(1 0 0)-oriented orthorhombic CaAuAl surface [Pnma, no. 62], outermost layer Ca, subsurface Al | DFT (r2SCAN) | azimuthally averaged tensile surface stress 0.9 N/m
Pr11Ni4In9 [Cmmm], (110) surface, ending in half a plane of Pr over PrIn | DFT (r2SCAN) | azimuthally averaged tensile surface stress 0.8 N/m
(0 0 1)-oriented monoclinic (H3O)2ZrF6 surface [C2/c, no. 15], outermost layer H, subsurface F (out of HF), half a plane of O, H (out of HF) and H | r2SCAN+rVV10 | azimuthally averaged tensile surface stress 0.2 N/m
V3S4 [P63/m], (0001) surface, ending in V3S4 over V3S4 | DFT (r2SCAN) | azimuthally averaged tensile surface stress -0.2 N/m
PtPb3Bi [P42/mnm], (110) surface, ending in Bi over 4 Pb | r2SCAN+rVV10 | azimuthally averaged tensile surface stress 0.8 N/m
(1 0 0)-oriented tetragonal Tb5Tl3 surface [I4/mcm, no. 140], outermost layer Tb, subsurface Tl | DFT (r2SCAN) | azimuthally averaged tensile surface stress 0.0 N/m
(1 1 0)-oriented tetragonal Ca2Au2Pb surface [P4/mbm, no. 127], outermost layer half a plane of Pb, subsurface Ca | DFT (r2SCAN) | azimuthally averaged tensile surface stress 0.5 N/m
Cs2WO4 [Pnma], (001) surface, ending in Cs over 2 O | DFT (r2SCAN) | azimuthally averaged tensile surface stress 0.1 N/m
(1 1 0)-oriented CrB-type LaGa surface [Cmcm, no. 63], outermost layer La, subsurface Ga | DFT (r2SCAN) | azimuthally averaged tensile surface stress 0.3 N/m
(0 1 0)-oriented monoclinic CaMoO3 surface [P2_1/c, no. 14], outermost layer 2 O, subsurface O | r2SCAN+U | azimuthally averaged tensile surface stress 1.9 N/m
rock-salt HfN [Fm-3m], (110) surface, ending in HfN over HfN | DFT (r2SCAN) | azimuthally averaged tensile surface stress 2.9 N/m
(0 0 1)-oriented monoclinic La4GeAsSe2 surface [P2/m, no. 10], outermost layer half a plane of AsSe, subsurface 2 La | r2SCAN+rVV10 | azimuthally averaged tensile surface stress -0.3 N/m
(1 0 0)-oriented tetragonal Nb2MoRh surface [P4/mmm, no. 123], outermost layer half a plane of Nb, subsurface MoRh | DFT (r2SCAN) | azimuthally averaged tensile surface stress 1.9 N/m
(1 1 1)-oriented cubic Mg3GeN surface [Pm-3m, no. 221], outermost layer half a plane of N, subsurface Mg3Ge | DFT (r2SCAN) | azimuthally averaged tensile surface stress -0.5 N/m
(10-11)-oriented hexagonal Ti2AlN surface [P6_3/mmc, no. 194], outermost layer half a plane of N, subsurface Al | DFT (r2SCAN) | azimuthally averaged tensile surface stress 1.0 N/m
(1 1 1)-oriented L12 VPt3 surface, outermost layer VPt3, subsurface VPt3 | DFT (r2SCAN) | azimuthally averaged tensile surface stress 3.8 N/m
(0 1 0)-oriented monoclinic MgGa2S4 surface [C2/c, no. 15], outermost layer MgGa2S4, subsurface 2 S | DFT (r2SCAN) | azimuthally averaged tensile surface stress 0.3 N/m
ThCr2Si2-type SrCo2P2 [I4/mmm], (103) surface, ending in Co over P | DFT (r2SCAN) | azimuthally averaged tensile surface stress 0.7 N/m
TmNiGe [Pnma], (001) surface, ending in Tm over NiGe | DFT (r2SCAN) | azimuthally averaged tensile surface stress 1.5 N/m
(1 0 0)-oriented tetragonal ZrV2Ga4 surface [I4/mmm, no. 139], outermost layer 2 Ga, subsurface ZrV2 | DFT (r2SCAN) | azimuthally averaged tensile surface stress 2.8 N/m
(01-111)-oriented rhombohedral Ge3As2Se6 surface [R-3m, no. 166], outermost layer Se, subsurface Ge3As2Se4 | r2SCAN+rVV10 | azimuthally averaged tensile surface stress -0.5 N/m
(11-20)-oriented Chevrel-phase KMo6S8 surface, outermost layer S, subsurface MoS | DFT (r2SCAN) | azimuthally averaged tensile surface stress 0.0 N/m
Ag2ZnSiO4 [I-4], (110) surface, ending in half a plane of AgZn over O | DFT (r2SCAN) | azimuthally averaged tensile surface stress 1.4 N/m
(1 0 1)-oriented stannite-type Cu2ZnGeS4 surface, outermost layer half a plane of Zn, subsurface S | DFT (r2SCAN) | azimuthally averaged tensile surface stress -0.4 N/m
(1 0 -1)-oriented monoclinic Y6Bi5Se surface [C2/m, no. 12], outermost layer Y6Bi5Se, subsurface Y6Bi5Se | r2SCAN+rVV10 | azimuthally averaged tensile surface stress 1.3 N/m
orthorhombic MnP [Pnma], (101) surface, ending in P over P and 2 Mn | DFT (r2SCAN) | azimuthally averaged tensile surface stress 0.5 N/m
(1 0 0)-oriented pyrite-type PdSb2 surface, outermost layer Sb, subsurface Pd | DFT (r2SCAN) | azimuthally averaged tensile surface stress -2.0 N/m
(2 0 -1)-oriented monoclinic Bi5Cu4S10 surface [C2/m, no. 12], outermost layer S, subsurface Bi | DFT (r2SCAN) | azimuthally averaged tensile surface stress 0.5 N/m
Y2ZnSe4 [Fd-3m], (111) surface, ending in half a plane of Y over Zn | r2SCAN+rVV10 | azimuthally averaged tensile surface stress -0.4 N/m
(0 1 1)-oriented orthorhombic MoCo2B4 surface [Immm, no. 71], outermost layer half a plane of Mo, subsurface Co | DFT (r2SCAN) | azimuthally averaged tensile surface stress 1.3 N/m
(0 1 1)-oriented orthorhombic RhZn5 surface [Immm, no. 71], outermost layer half a plane of Zn, subsurface Zn and Zn | DFT (r2SCAN) | azimuthally averaged tensile surface stress 0.9 N/m
(1 0 1)-oriented tetragonal Pd2Be surface [I4/mmm, no. 139], outermost layer half a plane of Be, subsurface Pd | DFT (r2SCAN) | azimuthally averaged tensile surface stress 0.9 N/m